Calculated properties

compound & system & functional & remark & isotropic ⁹¹Zr hyperfine coupling a [MHz] \\
\hline
monoclinic zirconium(IV) oxide & $\mathrm{Y_{Zr}}$–$\mathrm{Ge_{Zr}}$ pair, charge 0, spin 1/2, about C1 symmetry, nucleus: Zr with 7 O at 2.07 to 2.21 Å, 2.18 Å from the atom with the most spin & HSE06 hybrid DFT & a lower, rearranged state exists; the isotropic part is numerically unsure by about 3 MHz; the isotropic part lacks core polarization & 6.04 \\